- Co4LaSi4 (#87): r2SCAN meta-GGA bare plasma frequency ωpl 2.22 eV, Fermi-surface rms average of vF 3.13 ×10⁵ m/s, interconnect figure of merit ρλ 33.3 ×10⁻¹⁶ Ω m², minimum unscreened plasma frequency 2.09 eV, maximum plasma frequency 2.45 eV, ρ × λ (best axis) 27.9 ×10⁻¹⁶ Ω m²
- face-centered cubic Li: r2SCAN meta-GGA C_abs/V of a small sphere in water (400–700 nm) 117 μm²/μm³, C_abs/V of a small sphere in water (700–1350 nm) 0.73 μm²/μm³
- C12H10CuN12 (#2): r²SCAN+rVV10 mean Bader charge on copper atoms 1.21 e, mean Bader charge on carbon atoms 1.06 e, mean Bader charge on nitrogen atoms -1.37 e, mean Bader charge on hydrogen atoms 0.26 e
- CuAg3 (C2/m): r2SCAN meta-GGA real part of the relative permittivity at 633 nm -15, imaginary permittivity ε″ at 633 nm 2.1